| Formula | Space group | Case | Functional | Calculated band gap [eV] |
|---|---|---|---|---|
| C1 N1 Nb2 | Imm2 | (100) surface, 7.4 Å thick film | PBEsol | 0.00 |
| Co1 Cu1 Ni1 | P4mm | - | HISS | 0.00 |
| Bi2 S1 Sc2 Sr2 | I4/mmm | - | HSE06 | 0.00 |
| Hg1 Tl1 | - | (110)-oriented slab, ca. 11 Å thick | PBEsol | 0.00 |
| BaCaCdAs2 | Cmc21 | - | GW (G0W0@PBEsol) | 1.21 |
| In1 Pd4 Sc2 Y1 | R-3m | (10-10) surface, 4.0 Å thick film | HSE06 | 0.00 |
| Nb4 Rh1 Ta3 | P4/mmm | (110) surface, 9.2 Å thick film | PBEsol | 0.00 |
| VW | P4/nmm | (101) surface, 8.2 Å film | r²SCAN+SOC | 0.00 |
| F1 H5 Rb2 Si1 | I4mm | (100) surface, 5.7 Å thick film | r²SCAN | 3.28 |
| Ru3 Ti5 | - | (110)-oriented slab, ca. 9 Å thick | HISS | 0.00 |
| LaSc5Zn4 | P4/mmm | (101) surface, 13.1 Å film | vdW-DF3-opt2 | 0.00 |
| calcium hafnium oxide (CaHfO3) | R-3 | (11-20) surface, 11.0 Å thick film | AM05 | 4.12 |
| Al1 In2 Sb3 | Imm2 | (010) surface, 20.3 Å thick film | HSE06@PBE | 1.14 |
| Pd2 Ti1 | I4/mmm | (001) surface, 17.2 Å thick film | BEEF-vdW | 0.00 |
| Mg4 O3 Se1 | Pm-3m | - | ωB97X | 9.67 |
| Ir1 Sr1 Zn2 | R-3m | (11-20) surface, 10.7 Å thick film | HSE06 | 0.00 |